ZrSn2SSe5 [P3m1] / r²SCAN+rVV10 / wavenumber of the lowest-lying optical phonon at the Brillouin zone centre (negative if imaginary) 19.52 1/cm